Q: What does ωB97X-D3(BJ) give for the gas-phase ligand exchange IrH2F4 + SiH4 → IrH3F3 + SiH3F (remark: a species has a lower, rearranged form; a species is a high-lying quartet, not what would really form)?
A: The Ir-H distance (new bond in the first product) is 1.58 Å, the Ir-H Mayer bond order (new bond in the first product) is 0.85 and the Hirshfeld charge on the Ir in the first product is 0.54 e.